compound & space group & method & result \\
\hline
CsTlCaCl6 & P312 & r2SCAN+rVV10 & average QTAIM atomic volume of Cs 39.4 Å³; average QTAIM atomic volume of Tl 17.7 Å³; average QTAIM atomic volume of Ca 13.1 Å³; average QTAIM atomic volume of Cl 34.9 Å³ \\
CeMn₂UO₈ & I-4, tetragonal & hybrid DFT (HSE06) & calculated minimum direct energy gap 1.86 eV; calculated E$_{g}$ (with SOC) 1.87 eV \\